Relaxed structures from a DFT study of Cu(CH3N(CH3)CH2C(CH3)O) adsorbed on Al/Cu-terminated η2-CuAl(001) (axes b < c < a)

They can include metastable forms and reference structures, such as a clean host or a free molecule. Learned potentials proposed many of the starting structures, and made any amorphous part.

A slab (Al60C5Cu56H11NO), relaxed in rev-vdW-DF2 with the first 80 atoms held:
134
Lattice="11.861 0 0 -5.7262 10.3872 0 0 0 30" pbc="T T F"
Al 3.222 1.439 6
Cu 5.719 1.651 6.026
Al -0.295 3.516 6
Cu 2.202 3.728 6.026
Al 8.048 5.594 6
Cu -1.315 5.806 6.026
Al 4.531 7.671 6
Cu 7.028 7.883 6.026
Al 1.013 9.749 6
Cu 3.511 9.961 6.026
Al 8.217 1.863 6.053
Al 4.699 3.94 6.053
Al 1.182 6.018 6.053
Al -2.335 8.095 6.053
Al 6.008 10.173 6.053
Cu 1.074 1.818 7.314
Cu 9.417 3.895 7.314
Cu 5.9 5.973 7.314
Cu 2.382 8.05 7.314
Cu -1.135 10.128 7.314
Cu 10.333 1.429 7.399
Cu 6.815 3.507 7.399
Cu 3.298 5.584 7.399
Cu -0.219 7.662 7.399
Cu -3.737 9.739 7.399
Al 5.745 1.694 8.638
Al 2.228 3.772 8.638
Al -1.29 5.849 8.638
Al 7.054 7.926 8.638
Al 3.536 10.004 8.638
Al 2.954 0.985 8.86
Al -0.563 3.063 8.86
Al 7.78 5.14 8.86
Al 4.263 7.217 8.86
Al 0.745 9.295 8.86
Al 0.163 0.276 9.083
Al 8.507 2.353 9.083
Al 4.989 4.431 9.083
Al 1.472 6.508 9.083
Al -2.046 8.586 9.083
Cu 7.436 0.541 10.321
Cu 3.919 2.618 10.321
Cu 0.401 4.696 10.321
Cu -3.116 6.773 10.321
Cu 5.227 8.851 10.321
Cu 4.834 0.152 10.406
Cu 1.317 2.229 10.406
Cu -2.201 4.307 10.406
Cu 6.143 6.384 10.406
Cu 2.625 8.462 10.406
Al 9.552 0.107 11.668
Cu 0.189 0.319 11.694
Al 2.686 0.531 11.72
Al 6.035 2.185 11.668
Cu 8.532 2.397 11.694
Al -0.832 2.608 11.72
Al 2.517 4.262 11.668
Cu 5.015 4.474 11.694
Al 7.512 4.686 11.72
Al -1 6.34 11.668
Cu 1.497 6.551 11.694
Al 3.995 6.763 11.72
Al -4.518 8.417 11.668
Cu -2.02 8.629 11.694
Al 0.477 8.841 11.72
Cu 7.404 0.486 12.982
Cu 3.886 2.564 12.982
Cu 0.369 4.641 12.982
Cu -3.148 6.718 12.982
Cu 5.195 8.796 12.982
Cu 4.802 0.097 13.067
Cu 1.284 2.175 13.067
Cu -2.233 4.252 13.067
Cu 6.111 6.33 13.067
Cu 2.593 8.407 13.067
Al 0.214 0.362 14.305
Al 8.557 2.44 14.305
Al 5.04 4.517 14.305
Al 1.523 6.595 14.305
Al -1.995 8.672 14.305
Al 5.804 1.76 14.515
Al -1.27 5.908 14.54
Al 7.088 7.99 14.536
Al 3.586 10.071 14.537
Al 2.238 3.786 14.585
Al 2.993 0.99 14.711
Al 7.786 5.18 14.742
Al 4.286 7.269 14.742
Al -0.572 3.125 14.773
Al 0.787 9.338 14.764
Cu 4.144 3.019 16.047
Cu 3.25 5.431 16.025
Cu 10.268 1.299 16.095
Cu 6.691 3.382 16.081
Cu 0.658 5.074 16.054
Cu -0.309 7.519 16.074
Cu -3.833 9.599 16.073
Cu 7.699 0.975 16.172
Cu -2.887 7.2 16.172
Cu 5.495 9.296 16.192
Al 0.638 1.068 17.128
Al 8.919 3.067 17.111
Al 1.886 7.175 17.137
Al -1.633 9.303 17.112
Cu 3.06 1.143 17.194
Cu 4.339 7.347 17.222
Al 5.513 1.338 17.28
Cu -0.426 3.243 17.335
Cu 7.799 5.262 17.25
Al -1.585 5.465 17.331
Al 6.758 7.447 17.265
Cu 0.831 9.45 17.264
Al 3.301 9.59 17.292
Al 5.261 4.937 17.548
Al 2.234 3.509 17.684
Cu 0.598 5.351 18.441
O 4.646 4.319 19.085
C 3.305 4.033 19.468
H 3.246 6.157 19.693
H 3.835 1.961 19.824
C 2.82 5.289 20.22
N 1.348 5.542 20.305
H 1.644 7.642 20.256
C 3.371 2.798 20.369
H 2.385 2.458 20.716
H 0.681 3.564 20.694
C 1.133 6.893 20.876
H 0.058 7.117 20.887
C 0.652 4.554 21.16
H 4.002 3.016 21.252
H -0.4 4.853 21.267
H 3.237 5.292 21.253
H 1.528 6.944 21.908
H 1.123 4.508 22.16

A slab (Al60C5Cu56H11NO), relaxed in rev-vdW-DF2 with the first 80 atoms held:
134
Lattice="11.861 0 0 -5.7262 10.3872 0 0 0 30" pbc="T T F"
Al 3.222 1.439 6
Cu 5.719 1.651 6.026
Al -0.295 3.516 6
Cu 2.202 3.728 6.026
Al 8.048 5.594 6
Cu -1.315 5.806 6.026
Al 4.531 7.671 6
Cu 7.028 7.883 6.026
Al 1.013 9.749 6
Cu 3.511 9.961 6.026
Al 8.217 1.863 6.053
Al 4.699 3.94 6.053
Al 1.182 6.018 6.053
Al -2.335 8.095 6.053
Al 6.008 10.173 6.053
Cu 1.074 1.818 7.314
Cu 9.417 3.895 7.314
Cu 5.9 5.973 7.314
Cu 2.382 8.05 7.314
Cu -1.135 10.128 7.314
Cu 10.333 1.429 7.399
Cu 6.815 3.507 7.399
Cu 3.298 5.584 7.399
Cu -0.219 7.662 7.399
Cu -3.737 9.739 7.399
Al 5.745 1.694 8.638
Al 2.228 3.772 8.638
Al -1.29 5.849 8.638
Al 7.054 7.926 8.638
Al 3.536 10.004 8.638
Al 2.954 0.985 8.86
Al -0.563 3.063 8.86
Al 7.78 5.14 8.86
Al 4.263 7.217 8.86
Al 0.745 9.295 8.86
Al 0.163 0.276 9.083
Al 8.507 2.353 9.083
Al 4.989 4.431 9.083
Al 1.472 6.508 9.083
Al -2.046 8.586 9.083
Cu 7.436 0.541 10.321
Cu 3.919 2.618 10.321
Cu 0.401 4.696 10.321
Cu -3.116 6.773 10.321
Cu 5.227 8.851 10.321
Cu 4.834 0.152 10.406
Cu 1.317 2.229 10.406
Cu -2.201 4.307 10.406
Cu 6.143 6.384 10.406
Cu 2.625 8.462 10.406
Al 9.552 0.107 11.668
Cu 0.189 0.319 11.694
Al 2.686 0.531 11.72
Al 6.035 2.185 11.668
Cu 8.532 2.397 11.694
Al -0.832 2.608 11.72
Al 2.517 4.262 11.668
Cu 5.015 4.474 11.694
Al 7.512 4.686 11.72
Al -1 6.34 11.668
Cu 1.497 6.551 11.694
Al 3.995 6.763 11.72
Al -4.518 8.417 11.668
Cu -2.02 8.629 11.694
Al 0.477 8.841 11.72
Cu 7.404 0.486 12.982
Cu 3.886 2.564 12.982
Cu 0.369 4.641 12.982
Cu -3.148 6.718 12.982
Cu 5.195 8.796 12.982
Cu 4.802 0.097 13.067
Cu 1.284 2.175 13.067
Cu -2.233 4.252 13.067
Cu 6.111 6.33 13.067
Cu 2.593 8.407 13.067
Al 0.214 0.362 14.305
Al 8.557 2.44 14.305
Al 5.04 4.517 14.305
Al 1.523 6.595 14.305
Al -1.995 8.672 14.305
Al 5.786 1.758 14.534
Al 2.26 3.837 14.519
Al 7.122 8.014 14.523
Al 3.566 10.073 14.539
Al -1.276 5.87 14.605
Al 7.78 5.199 14.742
Al 4.28 7.264 14.74
Al 0.761 9.336 14.702
Al 2.985 1.024 14.777
Al -0.506 3.104 14.761
Cu 3.212 5.427 16.044
Cu -0.33 7.564 16.027
Cu 10.26 1.312 16.069
Cu 6.738 3.359 16.071
Cu 5.481 9.297 16.147
Cu -3.743 9.559 16.137
Cu 7.715 1.012 16.187
Cu 4.169 3.019 16.17
Cu 0.64 5.157 16.203
Cu -2.84 7.182 16.155
Al 1.884 7.24 17.019
Al 0.603 1 17.077
Al 8.977 3.122 17.131
Al 5.377 5.101 17.139
Cu 7.868 5.252 17.221
Cu 4.306 7.357 17.243
Al 6.718 7.497 17.207
Cu 0.867 9.461 17.152
Cu 3.058 1.071 17.311
Al 5.472 1.214 17.265
Cu -0.469 3.274 17.286
Al 2.005 3.374 17.298
Al 3.327 9.628 17.306
Al -1.379 5.656 17.67
Al -1.598 9.063 17.694
Cu -3.422 7.061 18.686
O -1.461 6.562 19.258
H 0.928 7.842 19.314
C -1.24 7.988 19.546
H -3.92 10.008 19.683
C 0.184 8.155 20.062
H 6.455 9.109 20.095
H 0.401 9.204 20.316
N -3.601 8.064 20.448
C -4.373 9.319 20.41
C -2.154 8.319 20.732
H 0.338 7.526 20.96
H -2.012 9.371 21.03
H 6.62 6.933 21.142
H 8.223 6.196 21.44
C 7.66 7.139 21.432
H -4.386 9.798 21.408
H -1.86 7.685 21.589
H 7.673 7.579 22.446
